When a missing magnesium atom in magnesium beryllium tin phosphide MgBeSn2P4 [I-4] is calculated with DD-RSH-CAM (remark: further charges may be stable), the transition level above valence band (+2/+1) is 0.53 eV, the transition level below conduction band (+2/+1) is 1.45 eV, the transition level above valence band (+1/0) is 0.84 eV, the transition level below conduction band (+1/0) is 1.14 eV, the transition level above valence band (0/-2) is 1.17 eV and the transition level below conduction band (0/-2) is 0.81 eV.
We ran hybrid DFT (HSE06) on interstitial Bi in rhombohedral BiI3 [R-3] (remark: further charges may be stable) and found that its transition level above valence band (+3/-1) is 1.81 eV and its transition level below conduction band (+3/-1) is 1.27 eV.